DFT results

YLuSi2O7 [C2], -0.8% biaxial strain in the (001) plane | GGA-PBE | volume 13.0 Å³ per atom
Pb3Sn3STe5 [Pmmm], +1.5% uniaxial strain along [001], other dimensions held | r²SCAN | mean NN distance 3.159 Å | minimum distance from Te to its nearest neighbors 3.192 Å | first-shell Te bond distance (max.) 3.300 Å
La<sub>2</sub>RuAlO<sub>6</sub> [P4/mmm] | GGA-PBEsol | net spin moment 0.05 μB/atom
bcc Al | CHGNet 0.3.0 (machine-learned potential) | energy relative to fcc 20.56 meV atom⁻¹
CrAu<sub>4</sub>Ag [Cmc2<sub>1</sub>] | GGA-PBE | net spin moment 0.70 μB/atom
SrAl<sub>2</sub>PbO<sub>6</sub> [P4/mmm] | SevenNet-l3i5 (machine-learned potential) | bulk modulus K 161 GPa
InGa<sub>4</sub>As<sub>5</sub> [Imm2], +2% biaxial strain in the (001) plane | AM05 | volume 24.9 Å³ per atom
SnSi<sub>3</sub>Ge<sub>4</sub> [Pmm2] | GGA-PBEsol | lattice constant a 4.016 Å | b-axis length 8.043 Å | c lattice constant 5.693 Å | calculated density 4.456 g/cm3 | mean NN distance 2.430 Å